Simulation summary

| Formula | System | Functional | Remark | Electron Schottky barrier height with polarization pointing away from the interface [eV] | n-type Schottky barrier with polarisation pointing towards the interface [eV] | Schottky barrier for holes Φ$_{Bp}$ (P away from the contact) [eV] | p-type Schottky barrier with polarisation pointing towards the interface [eV] |
|---|---|---|---|---|---|---|---|
| polar orthorhombic Hf$_{0.5}$Zr$_{0.5}$O$_2$(111) thin film (space group Pca2_1) with platinum (111) top and bottom electrodes shorted together | 6 cation planes thick, ordered alloy, fcc Pt strained to fit the film, abrupt single-domain model, polarization counted from cubic fluorite, with 1/2 O removed for each outermost cation at its top interface, polarized toward the top interface | HSE06 band edges on the r²SCAN+rVV10 line-up | this method missed its lab check; an electrode reconstructed | 2.82 | 2.59 | 2.93 | 3.16 |
| a shorted capacitor of tetragonal (P4mm) KNbO3 (001) between Ir-ended IrAl(001) electrodes | 16 cation planes thick, ending in NbO2 below and KO above, CsCl-type IrAl strained to fit the film, abrupt single-domain model, polarized toward the top interface, reached by spontaneous reversal from the opposite polarity | PBEsol with a finer k-mesh on r²SCAN+rVV10 geometries | the same calculation in HSE06 missed its lab check; the electrode is strained by up to 6.1%; sensitive to the k-mesh; carriers spilled into the film in r2SCAN+rVV10, so barriers and fields reflect a pinned band edge, not the interface | 0.06 | -0.16 | 1.49 | 1.71 |